Calculated properties

bare W(110), surface W atom (bonded to H and 10 W; level with the adsorbate-free surface's top heavy atom; one of 2 alike) beside intact adsorbed Ti(NMe2)4, coverage 0.88 per nm² | r2SCAN on r2SCAN+rVV10 geometries (remark: at best metastable, as a reacted form is lower) | atoms-in-molecules (AIM) charge on W in the ground state: 0.00 e | Q_Bader of W (final state, incl. core-hole charge): -0.58 e